SnGeO3 (R-3)
functional: r2SCAN+rVV10
D_calc: 5.44 g/cm3
decomposition energy (negative if stable): 22 meV atom⁻¹
cohesive energy: 4.94 eV/atom

Bi3AsTe6 (P21/m)
functional: r2SCAN+rVV10
D_calc: 6.97 g/cm3
decomposition energy (negative if stable): 57 meV atom⁻¹
cohesive energy: 2.72 eV/atom

Ag2ZnGa (Pmm2)
functional: r2SCAN
D_calc: 8.89 g/cm3
decomposition energy (negative if stable): 42 meV atom⁻¹
cohesive energy: 2.50 eV/atom
DOS(EF): 0.26 per eV per atom

CuB2O4 (I-42d)
functional: r2SCAN
D_calc: 4.01 g/cm3
decomposition energy (negative if stable): -49 meV atom⁻¹
cohesive energy: 6.04 eV/atom
lab value: density 3.859 g/cm³ (tetragonal)

ThAsTe (P4/nmm)
functional: r2SCAN+rVV10
D_calc: 8.80 g/cm3
decomposition energy (negative if stable): 12 meV atom⁻¹
cohesive energy: 5.34 eV/atom
DOS(EF): 0.21 per eV per atom

Ca2Ni12Si7 (P-6)
functional: r2SCAN
D_calc: 6.15 g/cm3
decomposition energy (negative if stable): 24 meV atom⁻¹
cohesive energy: 4.98 eV/atom
DOS(EF): 0.57 per eV per atom

TaBO4 (I41/amd)
functional: r2SCAN+rVV10
D_calc: 8.05 g/cm3
decomposition energy (negative if stable): -89 meV atom⁻¹
cohesive energy: 7.33 eV/atom
lab value: density 7.86 g/cm³ (behierite)

NiOsSb4 (P2/m)
functional: r2SCAN+rVV10
D_calc: 9.52 g/cm3
decomposition energy (negative if stable): 42 meV atom⁻¹
cohesive energy: 4.21 eV/atom
DOS(EF): 0.21 per eV per atom

AuGeTe (P-3m1)
functional: r2SCAN+D4
D_calc: 7.83 g/cm3
decomposition energy (negative if stable): 207 meV atom⁻¹
DOS(EF): 0.18 per eV per atom

Ag3Au7 (C2/m)
functional: r2SCAN
D_calc: 16.22 g/cm3
decomposition energy (negative if stable): 0 meV atom⁻¹
cohesive energy: 3.32 eV/atom
DOS(EF): 0.25 per eV per atom

Y4Ti3O12 (R-3)
functional: r2SCAN
D_calc: 5.35 g/cm3
decomposition energy (negative if stable): 57 meV atom⁻¹
cohesive energy: 7.04 eV/atom

Y2MnCo2 (Cmce)
functional: r2SCAN
D_calc: 6.12 g/cm3
decomposition energy (negative if stable): 75 meV atom⁻¹
cohesive energy: 4.25 eV/atom
DOS(EF): 0.70 per eV per atom

ScTiP (P4/nmm)
functional: r2SCAN
D_calc: 4.12 g/cm3
decomposition energy (negative if stable): -40 meV atom⁻¹
cohesive energy: 5.28 eV/atom
DOS(EF): 0.65 per eV per atom

Ti3Fe (Immm)
functional: r2SCAN
D_calc: 5.48 g/cm3
decomposition energy (negative if stable): 37 meV atom⁻¹
cohesive energy: 4.76 eV/atom
DOS(EF): 0.87 per eV per atom

CaAuBi (F-43m)
functional: r2SCAN
D_calc: 9.00 g/cm3
decomposition energy (negative if stable): -101 meV atom⁻¹
cohesive energy: 3.40 eV/atom
DOS(EF): 0.09 per eV per atom

ZnRuO4 (Cmmm)
functional: r2SCAN+rVV10
D_calc: 6.10 g/cm3
cohesive energy: 4.43 eV/atom
DOS(EF): 0.147 per eV per atom

TbMgNi (Cmcm)
functional: r2SCAN
D_calc: 6.33 g/cm3
decomposition energy (negative if stable): -10 meV atom⁻¹
DOS(EF): 0.64 per eV per atom

Li2SnSiS4 (I-42m)
functional: PBEsol
D_calc: 3.11 g/cm3
decomposition energy (negative if stable): 7 meV atom⁻¹

Zr6Ru7Ga17 (Fm-3m)
functional: r2SCAN
D_calc: 8.56 g/cm3
cohesive energy: 4.80 eV/atom
DOS(EF): 0.306 per eV per atom

LaCu3Cr4O12 (Im-3)
functional: r2SCAN+U
D_calc: 6.18 g/cm3
decomposition energy (negative if stable): 19 meV atom⁻¹

Ag2CdSnSeS3 (Cm)
functional: r2SCAN
D_calc: 5.09 g/cm3
decomposition energy (negative if stable): 7 meV atom⁻¹
cohesive energy: 3.12 eV/atom

HfZrSeS5 (Pm)
functional: optB86b-vdW
D_calc: 5.00 g/cm3
decomposition energy (negative if stable): 5 meV atom⁻¹

Sr3Bi2Se6 (R-3m)
functional: r2SCAN+rVV10
D_calc: 5.85 g/cm3
decomposition energy (negative if stable): 32 meV atom⁻¹
cohesive energy: 3.94 eV/atom

Zn7Be8ReS16 (P1)
functional: r2SCAN
D_calc: 3.75 g/cm3
decomposition energy (negative if stable): 170 meV atom⁻¹
cohesive energy: 3.87 eV/atom